Computed values

At the DFT (r2SCAN) level, Ca2Ni4PtGe3 in P-4m2 shows an absorption of a small sphere in water (400 to 700 nm) of 24 μm²/μm³ and an absorption of a small sphere in water (700 to 1350 nm) of 5.8 μm²/μm³. According to DFT (r2SCAN), Sr2MgGeN in P4/mmm has an absorption of a small sphere in water (400 to 700 nm) of 16 μm²/μm³ and an absorption of a small sphere in water (700 to 1350 nm) of 10 μm²/μm³. According to DFT (r2SCAN), Y6RuAg5 in Cmmm has an absorption of a small sphere in water (400 to 700 nm) of 28 μm²/μm³ and an absorption of a small sphere in water (700 to 1350 nm) of 9.1 μm²/μm³. According to DFT (r2SCAN), YNi2Si in P63/mmc has an absorption of a small sphere in water (400 to 700 nm) of 25 μm²/μm³ and an absorption of a small sphere in water (700 to 1350 nm) of 8.4 μm²/μm³. According to r2SCAN+rVV10, LaY6Se8 in Fm-3m has an absorption of a small sphere in water (400 to 700 nm) of 16 μm²/μm³ and an absorption of a small sphere in water (700 to 1350 nm) of 31 μm²/μm³. According to DFT (r2SCAN), CrFeRu2 in P4/mmm has an absorption of a small sphere in water (400 to 700 nm) of 7.8 μm²/μm³ and an absorption of a small sphere in water (700 to 1350 nm) of 3.3 μm²/μm³. At the DFT (r2SCAN) level, Ta4CrRu3 in P4/mmm shows an absorption of a small sphere in water (400 to 700 nm) of 9.1 μm²/μm³ and an absorption of a small sphere in water (700 to 1350 nm) of 4.4 μm²/μm³. At the DFT (r2SCAN) level, ordered RhGe0.5Si0.5 in Pmn2_1 shows an absorption of a small sphere in water (400 to 700 nm) of 9.0 μm²/μm³ and an absorption of a small sphere in water (700 to 1350 nm) of 4.4 μm²/μm³. At the DFT (r2SCAN) level, La4Rh3Cu in Pmm2 shows an absorption of a small sphere in water (400 to 700 nm) of 14 μm²/μm³ and an absorption of a small sphere in water (700 to 1350 nm) of 4.9 μm²/μm³. According to DFT (r2SCAN), Ti2RuRh9 in P4/mmm has an absorption of a small sphere in water (400 to 700 nm) of 6.8 μm²/μm³ and an absorption of a small sphere in water (700 to 1350 nm) of 2.3 μm²/μm³. At the DFT (r2SCAN) level, CoNi in Pmmn shows an absorption of a small sphere in water (400 to 700 nm) of 11 μm²/μm³ and an absorption of a small sphere in water (700 to 1350 nm) of 3.6 μm²/μm³. At the DFT (r2SCAN) level, LaRh2GaSb in P4/nmm shows an absorption of a small sphere in water (400 to 700 nm) of 19 μm²/μm³ and an absorption of a small sphere in water (700 to 1350 nm) of 7.5 μm²/μm³. At the DFT (r2SCAN) level, Sc2WRu3 in P-3m1 shows an absorption of a small sphere in water (400 to 700 nm) of 8.4 μm²/μm³ and an absorption of a small sphere in water (700 to 1350 nm) of 3.3 μm²/μm³. At the DFT (r2SCAN) level, CrMnIr2 in P4/mmm shows an absorption of a small sphere in water (400 to 700 nm) of 6.8 μm²/μm³ and an absorption of a small sphere in water (700 to 1350 nm) of 3.7 μm²/μm³. At the DFT (r2SCAN) level, LaNi2RuB in P4/mmm shows an absorption of a small sphere in water (400 to 700 nm) of 11 μm²/μm³ and an absorption of a small sphere in water (700 to 1350 nm) of 3.8 μm²/μm³. According to DFT (r2SCAN), La2Ni4Ga3Ge in P-4m2 has an absorption of a small sphere in water (400 to 700 nm) of 22 μm²/μm³ and an absorption of a small sphere in water (700 to 1350 nm) of 5.8 μm²/μm³. At the r2SCAN+rVV10 level, CaLa2SbN in P4/mmm shows an absorption of a small sphere in water (400 to 700 nm) of 14 μm²/μm³ and an absorption of a small sphere in water (700 to 1350 nm) of 18 μm²/μm³. At the DFT (r2SCAN) level, TaNbZn in Cmmm shows an absorption of a small sphere in water (400 to 700 nm) of 11 μm²/μm³ and an absorption of a small sphere in water (700 to 1350 nm) of 4.5 μm²/μm³. At the DFT (r2SCAN) level, La2Pd4Cu3 in Cmce shows an absorption of a small sphere in water (400 to 700 nm) of 15 μm²/μm³ and an absorption of a small sphere in water (700 to 1350 nm) of 4.9 μm²/μm³. According to DFT (r2SCAN), Mg2Rh6C in Fm-3m has an absorption of a small sphere in water (400 to 700 nm) of 18 μm²/μm³ and an absorption of a small sphere in water (700 to 1350 nm) of 3.0 μm²/μm³. At the DFT (r2SCAN) level, MgIn8Ga2 in Cmmm shows an absorption of a small sphere in water (400 to 700 nm) of 4.0 μm²/μm³ and an absorption of a small sphere in water (700 to 1350 nm) of 1.0 μm²/μm³. According to DFT (r2SCAN), MoPd3 in Pmmn has an absorption of a small sphere in water (400 to 700 nm) of 7.5 μm²/μm³ and an absorption of a small sphere in water (700 to 1350 nm) of 2.7 μm²/μm³. At the DFT (r2SCAN) level, W2Cr in Cmcm shows an absorption of a small sphere in water (400 to 700 nm) of 9.7 μm²/μm³ and an absorption of a small sphere in water (700 to 1350 nm) of 4.1 μm²/μm³. According to DFT (r2SCAN), LaPd2In3 in P6/mmm has an absorption of a small sphere in water (400 to 700 nm) of 21 μm²/μm³ and an absorption of a small sphere in water (700 to 1350 nm) of 7.1 μm²/μm³.